Calculated properties

Task: estimate the r²SCAN result for Mo in an interstitial position in NbB<sub>2</sub> in #191 (remark: not checked against measurements; the ideal crystal is unstable in this method; it pushes an atom of B off its site).
Answer: E<sub>sol</sub>(Mo) vs. bulk Mo 9.65 eV

Task: estimate the DD-PBE0 on r2SCAN geometries result for an extra Ag atom in amorphous LaAlO3 (charge 0, mean over cells' lowest sites) (remark: not checked against measurements; a learned potential made the glass).
Answer: insertion energy relative to an isolated Ag atom 0.32 eV